First-principles data

PBEsol run on Hg2SSe [P3m1], (11-20) surface, 6.4 Å film finished: ionization potential = 5.67 eV
r²SCAN run on SnHfO4 (tin hafnium oxide) [No. 65], (1 0 0) facet, 10.2 Å thin film finished: ionization potential = 7.53 eV
optB88-vdW run on ordered BiSbS1.5Te1.5 [No. 12], free-standing 2D crystal, 1-layer finished: ionization potential = 5.67 eV
r²SCAN run on Sc2GaN3 (scandium gallium nitride) [No. 71], (0 1 0) facet, 4.5 Å thin film finished: ionization potential = 4.06 eV
r²SCAN run on PbSb2O6 (lead metaantimonate) [No. 162], (11-20) facet, 10.8 Å thin film finished: ionization potential = 7.54 eV
PBE0@PBE run on BiSbSeTe2 [C2/m], sheet, 1 layer finished: ionization potential = 5.65 eV
optB88-vdW run on ordered W0.5Mo0.5Se2 [No. 51], free-standing 2D crystal, 2 layers thick finished: ionization potential = 5.19 eV
PBE+D3(BJ) run on rock-salt potassium fluoride, (0 0 1) facet, 16.3 Å thin film finished: ionization potential = 5.97 eV [measured: KF (Fm-3m): ionisation energy 10.44 eV (photoelectric threshold)]
HSEsol run on In2GaAs3 (indium gallium arsenide) [No. 9], (0 1 0) facet, 19.0 Å thin film finished: ionization potential = 5.31 eV
HSE06@PBE run on Se1 Sn3 Te2 [No. 164], (10-10) facet, 15.1 Å thin film finished: ionization potential = 4.27 eV
HSE06 run on Bi1 Sb2 Sc1 Te6 [No. 8], free-standing 2D crystal, 1-layer (remark: doubtful) finished: ionization potential = 5.81 eV
PBEsol run on ordered InP0.5As0.25Sb0.25 [No. 8], (0 1 0) facet, 10.9 Å thin film finished: ionization potential = 4.92 eV
PBE+rVV10L run on beta-lead monoxide [No. 57], free-standing 2D crystal, 2 layers thick finished: ionization potential = 4.75 eV
PBEsol run on Ga2AlP3 (gallium aluminum phosphide) [No. 44], (1 0 0) facet, 5.8 Å thin film finished: ionization potential = 5.50 eV
HSE06 run on Ba2PtH6 (barium platinum hydride) [No. 64], (1 1 0) facet, 5.4 Å thin film finished: ionization potential = 4.30 eV
revTPSS run on A-type Y2O3 [P-3m1], (11-20) surface, 7.3 Å film finished: ionization potential = 4.28 eV